DFT-r2SCAN run on low-density amorphous InGaZnO4 (5.53 g/cm³), O atom (bonded to 2 In, 1 Ga and 1 Zn; 3.04 Å from the defect) at an O vacancy holding one H (charge +1; as H on metal; the missing O was bonded to 1 Ga and 2 Zn; nearest metals Ga at 1.7 Å, Zn at 2.0 Å, Ga at 3.0 Å, Zn at 3.1 Å and Ga at 3.7 Å) (remark: such values missed their lab check; a learned potential made the glass; the sign means little, as η is near 1) finished: quadrupole coupling C_Q of ¹⁷O = -3.80 MHz, field-gradient asymmetry η = 0.97